## NiAl (nickel monoaluminide) (Pm-3m), ledge along [001] on the (110)-oriented surface, unreconstructed, one layer high, from the vicinal (210) surface with terraces 6.1 Å wide, second lowest-energy edge termination in PBEsol at midway chemical potentials, whose least coordinated atom is Ni with 8 neighbours, with 0.5 fewer Al atoms per period than the crystal and its terraces would have, for the Al atom with 10 neighbours within 2.98 Å
DFT (PBEsol) results
displacement Δz from the ideal bulk site along the outward normal of the vicinal surface: 0.06 Å
mean bond strain with respect to the bulk crystal: 0.4 %

## RuAl (ruthenium monoaluminide) (Pm-3m), ledge along [1-11] on the (110)-oriented surface, unreconstructed, one layer high, from the vicinal (5 4 -1) surface with terraces 10.9 Å wide, for the Ru atom with 12 neighbours within 3.09 Å
DFT (PBEsol) results
displacement Δz from the ideal bulk site along the outward normal of the vicinal surface: 0.14 Å
mean bond strain with respect to the bulk crystal: 0.6 %
mean energy of the filled d states (E_F set to zero): -2.12 eV